According to PBEsol, a MnCoSi(1 0 0) slab [Pnma, orthorhombic] (11.2 Å thin film) has a ⟨d_NN⟩ of 2.286 Å, an extent of the slab's atomic coordinates along the surface normal of 10.54 Å and a smallest interatomic separation of 2.162 Å.

At the SevenNet-l3i5 (machine-learned potential) level, a neutral Hg vacancy defect in ordered Hg0.5Zn0.5S [R3m, rhombohedral] (28-atom supercell, elemental reference states) shows a formation enthalpy of 1.59 eV.

According to PBE, the (010) surface of Ga3P2As [Imm2] (11.8 Å film) has a conduction band minimum below the vacuum level of 4.09 eV.

At the PBE level, ordered BeCdSe1.5Te0.5 [Pmm2, orthorhombic] (remark: doubtful) shows a hole effective mass (harmonic mean over directions) of 0.519 m_e.

At the PBE level, a NaBiSSe(1 0 0) slab [Pmn21, orthorhombic] (8.4 Å thin film) shows a valence band maximum below the vacuum level of 4.51 eV.

At the PBEsol level, a substitutional Sc impurity at the Ta site in ordered Ta0.5Nb0.5C [R-3m, rhombohedral] (1-in-8 replacement) shows a N(E) within ~0.4 eV of E_F of 0.327 states/eV per atom.

According to PET-OMat-S (machine-learned potential), LiCuTi4S8 [F-43m, cubic] has a V/N of 18.3 Å^3/atom.

At the PBEsol+D3 level, an InGa2P3(11-20) slab [P3m1, trigonal] (7.9 Å thin film) shows a conduction band minimum below the vacuum level of 4.13 eV.

At the vdW-DF-cx level, Li2NbBiO6 [R-3] shows a computed bandgap of 1.31 eV.

According to HSE06@PBE, a neutral O vacancy in Si2COS [Cc] (30-atom cell) has a computed widest band gap in the vicinity of the Fermi level of 2.863 eV and a computed E_LUMO − E_HOMO of 2.863 eV.

At the PBEsol level, a substitutional Pb impurity at the Ag site (site 1 of 2) in Ag3Sb [Pmmn, orthorhombic] (dopant: Pb, 16.7%) shows a N(E) within ~0.4 eV of E_F of 0.313 states/eV per atom.

At the LDA level, a substitutional C impurity at the N site (site 4 of 4) in alpha-Si3N4 (1-in-16 replacement) shows a net magnetic moment of the simulation cell (spin only) of 1 μ_B and a highest spin moment of any atom of 0.344 μ_B.